First-principles data

With rev-vdW-DF2, we obtain for the band of the Si-O stretch of OH bonded to Si (mixed with the motion of the slab's own bonds; the highest in wavenumber of 3 such; one mode per cell) at the reacting site after the step O-H* + HfCl4 → O-HfCl3* + HCl on α-quartz SiO2(10-10) with 7.6 vicinal silanols per nm² (1.3 nm² per periodic cell) (remark: the product may have lower forms) a ⟨d⟩ of the stretching bonds of 1.616 Å.